{"compound": "gold", "space_group": "Cmcm", "method": "BEEF-vdW", "transverse speed of sound in a polycrystal [km/s]": 1.095, "elastic Debye temperature [K]": 139.2, "lab value": "Au (Fm-3m): transverse speed of sound = 1200 m/s (293 K, hard drawn); Au (phase not stated): Debye temperature = 165 K (value at absolute zero)"}